Sr3Ga2Sn3 (Cmcm)
functional: DFT-r2SCAN
electron occupation of the 4s subshell per gallium atom: 1.3
gallium 4s band centre (filled states only, Fermi level at zero): -6.68 eV
electron occupation of the 4p subshell per gallium atom: 2.4
gallium 4p band centre (filled states only, Fermi level at zero): -3.26 eV
electron occupation of the 5s subshell per tin atom: 1.5
tin 5s band centre (filled states only, Fermi level at zero): -7.30 eV

Cs6Br2Cl3F (C2/m)
functional: r2SCAN+rVV10
electron occupation of the 5p subshell per cesium atom: 6.0
occupied Cs 5p band center relative to the valence band maximum: -6.13 eV
electron occupation of the 4p subshell per bromine atom: 5.8
occupied Br 4p band center relative to the valence band maximum: -0.20 eV
electron occupation of the 3p subshell per chlorine atom: 5.8
occupied Cl 3p band center relative to the valence band maximum: -0.52 eV

zirconium niobium gold carbide (Zr4Nb2Au3C3) (C2/c)
functional: DFT-r2SCAN
electron occupation of the 4d subshell per zirconium atom: 2.9
zirconium 4d band centre (filled states only, Fermi level at zero): -2.71 eV
electron occupation of the 4d subshell per niobium atom: 4.1
niobium 4d band centre (filled states only, Fermi level at zero): -2.84 eV
electron occupation of the 5d subshell per gold atom: 9.6
gold 5d band centre (filled states only, Fermi level at zero): -4.77 eV

Ni5Sb(PO4)6 (R3)
functional: r2SCAN+U
electron occupation of the 3d subshell per nickel atom: 8.1
occupied Ni 3d band center relative to the valence band maximum: -2.60 eV
electron occupation of the 5s subshell per antimony atom: 0.7
occupied Sb 5s band center relative to the valence band maximum: -10.46 eV
electron occupation of the 5p subshell per antimony atom: 1.1
occupied Sb 5p band center relative to the valence band maximum: -7.22 eV

bonaccordite (Ni2FeO2(BO3))
functional: r2SCAN+U
electron occupation of the 2p subshell per oxygen atom: 5.1
occupied O 2p band center relative to the valence band maximum: -3.88 eV

Fe-Ni-Cu compound FeNi2Cu (I4/mmm)
functional: DFT-r2SCAN
electron occupation of the 3d subshell per iron atom: 6.6
iron 3d band centre (filled states only, Fermi level at zero): -3.45 eV
electron occupation of the 3d subshell per nickel atom: 8.9
nickel 3d band centre (filled states only, Fermi level at zero): -2.12 eV
electron occupation of the 3d subshell per copper atom: 9.7
copper 3d band centre (filled states only, Fermi level at zero): -3.19 eV

yttrium scandium iridium oxide (YScIrO6) (P-31c)
functional: DFT-r2SCAN
electron occupation of the 2p subshell per oxygen atom: 4.9
occupied O 2p band center relative to the valence band maximum: -2.90 eV

Pd-Pt-Ag compound Pd2PtAg2 (R-3m)
functional: DFT-r2SCAN
electron occupation of the 4d subshell per palladium atom: 9.3
palladium 4d band centre (filled states only, Fermi level at zero): -2.36 eV
electron occupation of the 5d subshell per platinum atom: 8.9
platinum 5d band centre (filled states only, Fermi level at zero): -3.01 eV
electron occupation of the 4d subshell per silver atom: 9.9
silver 4d band centre (filled states only, Fermi level at zero): -4.66 eV

LaTiO2N (Imma)
functional: DFT-r2SCAN
electron occupation of the 2p subshell per oxygen atom: 4.9
occupied O 2p band center relative to the valence band maximum: -3.96 eV
electron occupation of the 2p subshell per nitrogen atom: 4.1
occupied N 2p band center relative to the valence band maximum: -1.53 eV

Ti4Mo2C3P3 (C2/c)
functional: DFT-r2SCAN
electron occupation of the 3d subshell per titanium atom: 2.9
titanium 3d band centre (filled states only, Fermi level at zero): -3.15 eV
electron occupation of the 4d subshell per molybdenum atom: 5.1
molybdenum 4d band centre (filled states only, Fermi level at zero): -3.77 eV
electron occupation of the 2p subshell per carbon atom: 3.3
carbon 2p band centre (filled states only, Fermi level at zero): -4.25 eV

potassium mercury tin iodide (K2HgSnI6) (R3)
functional: r2SCAN+rVV10
electron occupation of the 5p subshell per tin atom: 1.7
electron occupation of the 5p subshell per iodine atom: 5.5
occupied I 5p band center relative to the valence band maximum: -1.75 eV

CaLaMgAg (P4mm)
functional: DFT-r2SCAN
electron occupation of the 5d subshell per lanthanum atom: 2.7
lanthanum 5d band centre (filled states only, Fermi level at zero): -1.22 eV
electron occupation of the 4f subshell per lanthanum atom: 0.1
lanthanum 4f band centre (filled states only, Fermi level at zero): -0.97 eV
electron occupation of the 4d subshell per silver atom: 9.8
silver 4d band centre (filled states only, Fermi level at zero): -4.95 eV